Calculated properties

| Crystal | Space group | Case | Theory | Remark | Result |
|---|---|---|---|---|---|
| ZrTiSe₂Te₂ | - | Sc dopant on a Zr site in a sheet, 1-in-12 replacement | HSEsol | doubtful | net spin moment of the cell 0.995 μB |
| SrLa₂O₄ | Cmcm, No. 63 | Ba dopant on a La site, 25% Ba doping | PBEsol+D3 | - | net spin moment of the cell 1 μB |
| AgCu7 | Fmmm | Co substituting for Cu (site 2 of 3), 1 in 28 | r²SCAN | doubtful | net spin moment of the cell 1.681 μB |
| K₂NaRhH₆ | P-3m1, No. 164 | neutral vacant K site, 30-atom host supercell | MS-PBEl | - | net spin moment of the cell 1 μB; largest spin moment on one atom 0.203 μB |